DFT results

DFT-r2SCAN run on Sm3ThN4 [Cmmm] finished: density = 9.34 g/cm³, energy above competing phases = 5 meV/atom, states at Fermi level = 0.17 per eV per atom
r2SCAN+D4 run on Bi2S [P-3m1] finished: density = 8.25 g/cm³, energy above competing phases = 39 meV/atom, states at Fermi level = 0.06 per eV per atom
DFT-r2SCAN run on FeRhAl2 [P4/mmm] finished: density = 6.85 g/cm³, energy above competing phases = 45 meV/atom, cohesive energy = 4.98 eV/atom, states at Fermi level = 0.40 per eV per atom
r2SCAN+rVV10 run on SrSn3Se4 [R-3m] finished: density = 5.61 g/cm³, energy above competing phases = 63 meV/atom, cohesive energy = 3.76 eV/atom
DFT-r2SCAN run on NaSn3Se6 [P21/m] finished: density = 5.19 g/cm³, energy above competing phases = 55 meV/atom, cohesive energy = 3.13 eV/atom, states at Fermi level = 0.28 per eV per atom
DFT-HSE06 run on Cu2GaSe3 [Cc] finished: density = 5.57 g/cm³, energy above competing phases = 42 meV/atom
DFT-r2SCAN run on NbFe3Ni12 [Im-3m] finished: density = 8.97 g/cm³, energy above competing phases = 35 meV/atom, cohesive energy = 4.90 eV/atom, states at Fermi level = 0.62 per eV per atom
DFT-r2SCAN run on HfGe [Cmcm] finished: density = 11.51 g/cm³, energy above competing phases = 23 meV/atom, cohesive energy = 5.79 eV/atom, states at Fermi level = 0.30 per eV per atom
DFT-r2SCAN run on Sc5Al [Cmmm] finished: density = 3.03 g/cm³, energy above competing phases = 56 meV/atom, cohesive energy = 4.10 eV/atom, states at Fermi level = 0.54 per eV per atom
DFT-r2SCAN run on CaGd2Te4 [P2/m] finished: density = 5.78 g/cm³, energy above competing phases = 14 meV/atom, cohesive energy = 4.46 eV/atom
DFT-r2SCAN run on CuMg4O5 [I4/mmm] finished: density = 4.30 g/cm³, energy above competing phases = 38 meV/atom, cohesive energy = 4.99 eV/atom, states at Fermi level = 0.09 per eV per atom
r2SCAN+U run on Mg11Mn2O13 [Immm] finished: density = 3.90 g/cm³, energy above competing phases = 13 meV/atom